ReNb2TaS8 (Imm2)
functional: r2SCAN+rVV10
ρ: 5.96 g/cc
atomization energy per atom: 5.64 eV/atom

Sc$_7$As$_3$ (P6$_3$mc)
functional: r2SCAN meta-GGA
ρ: 4.27 g/cc
decomposition energy (negative if stable): 0 meV atom⁻¹
atomization energy per atom: 4.68 eV/atom
density of states at the Fermi energy: 0.47 per eV per atom
experiment: Sc7As3 (tetragonal, I4/mcm): density = 4.31 g/cm³ (X-ray density, X-ray diffraction)

Li$_4$H$_2$B$_4$O$_9$ (C2)
functional: r2SCAN+rVV10
ρ: 2.65 g/cc
decomposition energy (negative if stable): 14 meV atom⁻¹
atomization energy per atom: 5.61 eV/atom

GaCuPd4As (P4/mmm)
functional: r2SCAN meta-GGA
ρ: 10.00 g/cc
decomposition energy (negative if stable): 33 meV atom⁻¹
atomization energy per atom: 4.14 eV/atom
density of states at the Fermi energy: 0.39 per eV per atom